DFT results

crystal & symmetry & theory & result \\
\hline
BeCN2 & I-4m2 & r2SCAN meta-GGA & mean on site force constant (Be) 203 N/m; mean on site force constant (C) 948 N/m; mean on site force constant (N) 581 N/m \\
BiInTe2 & R3m & r²SCAN+rVV10 & mean on site force constant (Bi) 60 N/m; mean on site force constant (In) 23 N/m; mean on site force constant (Te) 54 N/m \\
TaMnFeSn & F-43m & r2SCAN meta-GGA & mean on site force constant (Ta) 166 N/m; mean on site force constant (Mn) 151 N/m; mean on site force constant (Fe) 126 N/m; mean on site force constant (Sn) 179 N/m \\
LaB2O4F & Pbca & r2SCAN meta-GGA & mean on site force constant (La) 191 N/m; mean on site force constant (B) 656 N/m; mean on site force constant (O) 404 N/m; mean on site force constant (F) 75 N/m \\
tin(II) oxysulfate & P-42_1c & r2SCAN meta-GGA & mean on site force constant (Sn) 135 N/m; mean on site force constant (S) 1169 N/m; mean on site force constant (O) 298 N/m \\
ScOF & P21/c & r2SCAN meta-GGA & mean on site force constant (Sc) 282 N/m; mean on site force constant (O) 221 N/m; mean on site force constant (F) 95 N/m \\
HfSnS3 & Pnma & r²SCAN+rVV10 & mean on site force constant (Hf) 177 N/m; mean on site force constant (Sn) 86 N/m; mean on site force constant (S) 125 N/m \\
Y6AsO12 & R-3 & r2SCAN meta-GGA & mean on site force constant (Y) 188 N/m; mean on site force constant (As) 404 N/m; mean on site force constant (O) 170 N/m \\
SnVO4 & I4_1md & r²SCAN+U & mean on site force constant (Sn) 427 N/m; mean on site force constant (V) 306 N/m; mean on site force constant (O) 228 N/m \\
GdV(PO4)2 & C2 & r²SCAN+U & mean on site force constant (Gd) 181 N/m; mean on site force constant (V) 337 N/m; mean on site force constant (P) 998 N/m; mean on site force constant (O) 344 N/m \\
B2 ScCu & - & r2SCAN meta-GGA & mean on site force constant (Sc) 100 N/m; mean on site force constant (Cu) 46 N/m \\
C10H6Cl6N2Zn & P-4b2 & r²SCAN+rVV10 & mean on site force constant (Zn) 88 N/m; mean on site force constant (C) 753 N/m; mean on site force constant (N) 630 N/m; mean on site force constant (H) 232 N/m; mean on site force constant (Cl) 129 N/m \\